First-principles data

formula	system	theory	remark	result
NH2-terminated AlN(0001) with NH3 replacing NH2 on one in four of the top Al atoms	surface N atom (bonded to 2 H, and to Si of the adsorbate; donating an H bond to N; 2.8 Å above the adsorbate-free surface's top heavy atom) beside reacted Si2Cl6 (split into Cl5H2NSi2 (with NH2 from the slab, with no bond to the surface) and Cl (on Al)), adsorbed at an areal density of 1.00/nm²	r2SCAN ΔSCF on r2SCAN+rVV10 geometries	its lab check passed, but had no case like this; the slab has an unscreened polarization field; the slab's own field lowers the top's lines by roughly 0.55 eV against the substrate's; other products may be lower	N 1s core-level binding energy (CLBE, from the surface's pre-adsorption vacuum level, aligned to one measured peak) 402.74 eV; N 1s CLS relative to the substrate component 2.04 eV; N 1s core-level shift excluding final-state screening, relative to the same line of the substrate 0.93 eV
non-crystalline SiO2 carrying 4.1 OH per nm² of surface	N atom (in C16H41HfN4; bonded to 2 C and Hf; N-C 1.46 Å, N-Hf 2.01 Å) of reacted Hf(NEt2)4 (turned into C16H41HfN4 (with H from the slab, on O)), adsorbed at an areal density of 0.34/nm²	PBEsol ΔSCF on r2SCAN+rVV10 geometries	its lab check passed, but had no case like this; one small patch, and a learned potential made the glass; the surface is metastable, as it has a lower form; other products may be lower	N 1s core-level binding energy (CLBE, from the surface's pre-adsorption vacuum level, aligned to one measured peak) 403.02 eV